Simulation summary

wurtzite zinc(II) oxide (P6₃mc), Tc substituting for Zn, charge +1, spin 2, about Cs symmetry, nucleus: Zn with 4 O at 1.93 to 2.03 Å, 2.99 Å from the atom with the most spin, mean of 2 alike
functional: HSE06
remark: the isotropic part lacks core polarization
isotropic hyperfine coupling constant of ⁶⁷Zn: 3.65 MHz
Zn-67 anisotropic HFCC A_dip (A∥ = A_iso + 2A_dip): 0.14 MHz